Crystal & Space group & System & Method & Remark & Result & observed \\
\hline
Bi2Sb2SeSTe4 & - & sheet & DFT (PBEsol) & doubtful: the cell and its end members may not have kept one structure & energy of mixing from BiSbSeTe2 and BiSbSTe2 as such sheets -0.096 meV/atom & - \\
CrFe$_{2}$ & P$\bar{3}$m1, no. 164 & - & DFT (PBEsol) & - & theoretical band gap 0.0 eV & - \\
SnSi$_{2}$ & P$\bar{1}$, no. 2 & - & GFN1-xTB (tight binding) & - & volume 25 Å³ per atom & - \\
1T-HfS$_{2}$ & P$\bar{3}$m1, no. 164 & nanosheet, 3-layer stack & hybrid DFT (HSE06) & - & electron affinity 5.0 eV & - \\
HfNi4AsP & Cmmm & - & PET-OMat-S (machine-learned potential) & - & formation energy -0.6 eV per atom & - \\
TiSnSe$_{4}$ & P2/m, no. 10 & nanosheet, number of layers: 1 & MACE-MPA-0 (machine-learned potential) & doubtful: it includes the strain energy of another functional's geometry & formation energy -0.7 eV per atom & - \\
Al4P2AsSb & R3m & Se substituting for Sb, 1 in 4 & PBE+D3 & doubtful: it includes the strain energy of another functional's geometry & substitution energy -0.8 eV & - \\
(010) Mn$_{2}$Fe$_{3}$ surface & Fmmm, no. 69 & 7.8-Å-thick slab & optB88-vdW & - & net magnetic moment 1.8 μB per atom & - \\
MoSeTe & P-3m1 & sheet, 1 layer & RPBE & doubtful & mean electron effective mass 0.68 electron masses & - \\
(001) Hf$_{2}$NbN$_{3}$ surface & Immm, no. 71 & 9.5-Å-thick slab & DFT (PBEsol) & - & work function 3.6 eV & - \\
(100) Au$_{5}$Ag surface & C2/m, no. 12 & 7.2-Å-thick slab & WC & doubtful: it includes the strain energy of another functional's geometry & surface energy 1.0 J/m² & - \\
ordered Ta$_{0.5}$Nb$_{0.5}$Si$_{2}$ & P2, no. 3 & aluminum on the silicon site (site 1 of 8), 4.17% Al doping & DFT (PBE) & - & density of states within about 0.4 eV of the Fermi level 0.305 states/eV per atom & - \\
(11$\bar{2}$0) CdSnSb$_{2}$ surface & P3m1, no. 156 & 6.9-Å-thick slab & DFT (PBEsol) & - & density of states within about 0.2 eV of the Fermi level 0.670 states/eV per atom & - \\
SnPtS$_{2}$Se$_{2}$ & P3m1, no. 156 & phosphorus on the sulfur site (next to 3 Pt), substitution level 1/8 & DFT (LDA) & doubtful: it includes the strain energy of another functional's geometry & substitution energy 0.7 eV & - \\
(11$\bar{2}$0) Sr$_{2}$N surface & R$\bar{3}$m, no. 166 & 3.9-Å-thick slab & DFT (PBE) & - & mean distance to the nearest neighbour 2.364 Å; distance between the film's outermost nuclei 2.103 Å; shortest distance between two atoms 2.364 Å & - \\
W2MoO9 & Cmmm & - & LAK & doubtful: it includes the strain energy of another functional's geometry & formation energy -2.2 eV per atom & - \\
(11$\bar{2}$0) AlCu surface & P$\bar{6}$m2, no. 187 & 8.3-Å-thick slab & DFT (LDA) & - & work function 4.3 eV & - \\
PtNi$_{3}$Si$_{4}$ & Pmc2$_{1}$, no. 26 & neutral vacancy on the nickel sublattice (site 1 of 3), simulation box of 32 atoms & DFT (r2SCAN) & - & density of states within about 0.4 eV of the Fermi level 0.278 states/eV per atom & - \\
H$_{4}$CdZnO$_{4}$ & P2/m, no. 10 & - & r2SCAN+D3(BJ) & - & lattice constant a 4.536 Å; lattice constant b 3.326 Å; lattice constant c 5.841 Å & - \\
Y$_{4}$S$_{5}$O & P2$_{1}$2$_{1}$2, no. 18 & - & DFT (PBEsol) & - & volume 22 Å³ per atom & - \\
ordered MoS$_{0.5}$Se$_{1.5}$ & P2/m, no. 10 & nanosheet, 2-layer stack & DFT (LDA) & - & theoretical smallest direct gap 1.419 eV & - \\
Ga$_{2}$LaYO$_{6}$ & R32, no. 155 & - & DFT (PBE) & doubtful: the cell and its end members may not have kept one structure & energy of mixing from GaYO3 and GaLaO3 in the R-3c structure 9.272 meV/atom & - \\
VSnSe$_{4}$ & P2/m, no. 10 & nanosheet, 2-layer stack & PBE+D3(BJ) & - & work function 5.4 eV & - \\
(001) rocksalt MgO surface & - & 12.7-Å-thick slab & DFT (LDA) & - & theoretical band gap 3.7 eV & bulk MgO (Fm-3m): band gap 7.8 eV (direct) \\
(100) Y$_{2}$AlSi$_{2}$ surface & Immm, no. 71 & 6.1-Å-thick slab & DFT (PBE) & - & work function 3.6 eV & - \\
HfTa$_{3}$O$_{8}$ & Pmmm, no. 47 & - & DFT (PBE) & doubtful: it includes the strain energy of another functional's geometry & formation energy -2.8 eV per atom & - \\
RbNaLi$_{2}$O$_{2}$ & Pmn2$_{1}$, no. 31 & - & PBEsol+D3(BJ) & - & mean electron effective mass 0.45 electron masses & - \\
In$_{3}$P$_{2}$As & P3m1, no. 156 & neutral vacancy on the arsenic sublattice, 24-atom cell, chemical potentials of the pure elements & DFT (PBE) & doubtful & formation energy 2.2 eV & - \\
MoO$_{2}$Br$_{2}$ & Cc, no. 9 & nanosheet, 2-layer stack & GLLB-SC & - & theoretical band gap 2.0 eV & - \\
(11$\bar{2}$0) NbMoN$_{2}$ surface & P$\bar{6}$m2, no. 187 & 5.9-Å-thick slab & DFT (PBEsol) & - & work function 4.1 eV & - \\
NbB$_{2}$ & Cmmm, no. 65 & - & DFT (PBEsol) & - & density of states within about 0.4 eV of the Fermi level 0.324 states/eV per atom; Drude plasma energy (mean over directions) 8.492 eV; resistivity times mean free path, ρλ (mean over directions) 6.057 10⁻¹⁶ Ω m² & - \\
NbWSe$_{4}$ & P$\bar{3}$m1, no. 164 & - & DFT (LDA) & - & density of states within about 0.4 eV of the Fermi level 0.405 states/eV per atom & - \\